First-principles data

Crystal, System, Functional, Remark, Energy to move a solute from an interstitial site in bulk NiSi2 to the NiSi2 fracture surface (negative if bound) [eV]
interstitial F at the coincidence interface of Si-terminated NiSi2(111) with O-terminated α-quartz SiO2(0001), "1 solute per 0.88 nm², 7:4 surface unit cell match, twist angle 19.1°, SiO2 strain 2.4% and 2.4%", DFT-r2SCAN, "not checked against measurements; an idealized interface, with no sites tried inside the SiO2; the partner has distorted; the conductor would break within itself first; the bare oxygen-rich face may have a lower form", -4.19